DFT results

| crystal | functional | result |
|---|---|---|
| sample 17 of the contact of amorphous Ti0.50(Si,Ge)0.50 on Si0.5Ge0.5 with Ge replaced by In at plane 2, site 3 (2 Ge and 2 Si neighbours) | r2SCAN (our DFT code, unrelaxed, spin orbit: False) | bulk-to-site segregation energy -0.43 eV; electron injection barrier shift 0.376 eV |
| indium impurity occupying silicon site 2 in plane 4, surrounded by 4 Si, at an amorphous Ti0.50Si0.50 contact on silicon (sample 3) | r2SCAN (VASP, relaxed, force limit: 0.01, spin orbit: False) | bulk-to-site segregation energy -0.789 eV; electron injection barrier shift 0.593 eV; added volume ΔV from the dopant 5.44 Å³ |